- Ga5AlNP5 (Pm): r2SCAN meta-GGA unit cell dimension a 5.259 Å, lattice parameter b 3.753 Å, unit-cell parameter c 11.32 Å
- V2CS (R-3m): r2SCAN meta-GGA unit cell dimension a 3.108 Å, unit-cell parameter c 16.40 Å
- Pb4SnS4Se (C2), indium substitutional on tin (In_Sn), 1 in every 5 substituted: r2SCAN meta-GGA unit cell dimension a 7.379 Å, lattice parameter b 21.07 Å, unit-cell parameter c 4.247 Å, avg. dopant–NN distance (6 neighbors) 2.715 Å
- Sn3Te4 (R-3m), bismuth substitutional on tin (Bi_Sn) (site 2 of 2), 1 in every 12 substituted: r²SCAN+rVV10 unit cell dimension a 4.340 Å, unit-cell parameter c 41.42 Å, avg. dopant–NN distance (6 neighbors) 3.141 Å, ΔV_atom/V_atom 1.068 %
- ZrS2, sheet: HSE06 hybrid DFT unit cell dimension a 3.678 Å, vertical height h between the lowest and highest atoms 2.866 Å
- V5S8 (C2/m), Sb substituting for V (site 1 of 3), 1 in 10: GGA-PBEsol unit cell dimension a 11.19 Å, lattice parameter b 6.535 Å, unit-cell parameter c 7.980 Å, avg. dopant–NN distance (6 neighbors) 2.616 Å, ΔV_atom/V_atom 8.125 %
- Ba2HfS4 (P2_1/m): HSE06 hybrid DFT unit cell dimension a 7.272 Å, lattice parameter b 7.079 Å, unit-cell parameter c 8.835 Å
- NbPd6Cu (P4/mmm), cobalt substitutional on copper (Co_Cu), 1 in every 4 substituted: r2SCAN meta-GGA unit cell dimension a 3.911 Å, unit-cell parameter c 7.724 Å, avg. dopant–NN distance (12 neighbors) 2.752 Å, ΔV_atom/V_atom 0.129 %
- Rh2AgSi (P4/mmm): r2SCAN meta-GGA unit cell dimension a 2.869 Å, unit-cell parameter c 6.832 Å
- chalcopyrite copper gallium sulfide, lead substitutional on gallium (Pb_Ga), 1 in every 8 substituted: r2SCAN meta-GGA unit cell dimension a 5.359 Å, unit-cell parameter c 10.71 Å, avg. dopant–NN distance (4 neighbors) 2.653 Å, ΔV_atom/V_atom 3.376 %
- La5Pb3Se (P6_3/mcm): r2SCAN meta-GGA unit cell dimension a 9.717 Å, unit-cell parameter c 7.234 Å
- Mg13Mn (C2/m): r2SCAN meta-GGA (remark: not the ground state) unit cell dimension a 12.61 Å, lattice parameter b 8.707 Å, unit-cell parameter c 5.735 Å, mass density 1.994 g/cc, average nearest-neighbor distance 2.948 Å, β angle of the conventional unit cell 101.1 deg
- IrNi2AgO6 (R3), Co substituting for Ni (3-fold site), 25% Co: r2SCAN meta-GGA (remark: doubtful) unit cell dimension a 5.143 Å, unit-cell parameter c 13.93 Å, avg. dopant–NN distance (3 neighbors) 1.954 Å, ΔV_atom/V_atom 0.205 %
- spinel magnesium orthosilicate, tantalum substitutional on magnesium (Ta_Mg), 1 in every 8 substituted: HSE06 hybrid DFT unit cell dimension a 5.757 Å, unit-cell parameter c 8.223 Å, avg. dopant–NN distance (6 neighbors) 2.162 Å, ΔV_atom/V_atom 4.122 %
- K2BaCd2Te4 (P-1), Hg substituting for Cd, 1 in 6: r2SCAN meta-GGA unit cell dimension a 4.688 Å, lattice parameter b 8.938 Å, unit-cell parameter c 9.319 Å, avg. dopant–NN distance (4 neighbors) 2.935 Å, ΔV_atom/V_atom -0.672 %
- SrInP, film, in (100) orientation,, ~7 Å thick, indexed on the ordered crystal's axes: GGA-PBEsol unit cell dimension a 4.708 Å, lattice parameter b 9.271 Å, average nearest-neighbor distance 2.628 Å, vertical height h between the lowest and highest atoms 5.719 Å
- ScAlTa2O8 (P2/m): r2SCAN meta-GGA unit cell dimension a 4.635 Å, lattice parameter b 3.061 Å, unit-cell parameter c 9.366 Å
- Cd7ZnSe5Te3 (P3m1): r2SCAN meta-GGA unit cell dimension a 4.406 Å, unit-cell parameter c 28.93 Å
- Sc5GaN6 (Pmmm): r2SCAN meta-GGA unit cell dimension a 3.151 Å, lattice parameter b 4.485 Å, unit-cell parameter c 9.407 Å
- PbSnSe2 (R3m): r²SCAN+rVV10 unit cell dimension a 4.174 Å, unit-cell parameter c 22.92 Å, mass density 6.968 g/cc, average nearest-neighbor distance 2.885 Å, average interlayer spacing 7.641 Å
- Pt2Cu3 (P4_2/m): r2SCAN meta-GGA unit cell dimension a 5.840 Å, unit-cell parameter c 3.840 Å, mass density 14.73 g/cc, average nearest-neighbor distance 2.533 Å, minimum nearest-neighbour distance 2.491 Å
- Sc4ZrNi5 (P4/mmm): r2SCAN meta-GGA unit cell dimension a 3.147 Å, unit-cell parameter c 15.94 Å, mass density 5.936 g/cc, average nearest-neighbor distance 2.721 Å, minimum nearest-neighbour distance 2.707 Å
- Co3Se4O10Cl2 (C2/m), chromium substitutional on cobalt (Cr_Co) (site 2 of 2), 1 in every 6 substituted: r2SCAN meta-GGA unit cell dimension a 7.309 Å, lattice parameter b 13.91 Å, unit-cell parameter c 5.825 Å, avg. dopant–NN distance (4 neighbors) 1.980 Å, ΔV_atom/V_atom 0.312 %
- Mo2Re2S5Te3 (Pm), oxygen substitutional on sulfur (O_S) (site 4 of 5), 1 in every 10 substituted: r²SCAN+rVV10 unit cell dimension a 5.611 Å, lattice parameter b 3.227 Å, unit-cell parameter c 13.44 Å, avg. dopant–NN distance (3 neighbors) 2.075 Å, ΔV_atom/V_atom -1.568 %